First-principles data

We ran r2SCAN on B at the (11-23)[1-100] symmetric tilt grain boundary of hcp Ru (lowest-energy interstitial site, one solute atom per 0.83 nm²) (remark: this method missed its lab check) and found that its energy of the segregated solute minus that of the solute on an interstitial site in bulk Ru is -2.09 eV.